DFT results

Within HSE06, Ge on Al's site next to Ti on Al's site in wurtzite AlN (space group P63mc) (charge +1, spin 1/2, about Cs symmetry, nucleus: N with 3 Al at 1.85 to 1.89 Å and 1 Ti at 2.03 Å, 2.03 Å from the atom with the most spin) is found to have a smallest-magnitude principal value of the ¹⁴N hyperfine tensor of 1.05 MHz, a ¹⁴N A-tensor eigenvalue of intermediate magnitude of -3.15 MHz, an A(¹⁴N) principal value (largest in magnitude) of -3.65 MHz and a core-polarization contribution to the ¹⁴N isotropic hyperfine coupling constant of -0.59 MHz.